DFT results

| crystal | symmetry | theory | remark | energy relative to the composition-weighted average of Al2O3 and In2O3 in their P63/mmc forms [meV atom⁻¹] |
|---|---|---|---|---|
| AlIn3O6 | Imm2 | r²SCAN | doubtful: the cell and its end members may not have kept one structure | 161.3 |
| Al3In5O12 | Imm2 | HSE | doubtful: the cell and its end members may not have kept one structure | 148.0 |